Computed values

Crystal  Space group  System  Method  Remark  Surface energy [J m⁻²]
SrTiO3 (10-11)  #148  t_film = 17.8 Å  PBEsol+U  doubtful: it includes the strain energy of another functional's geometry  0.9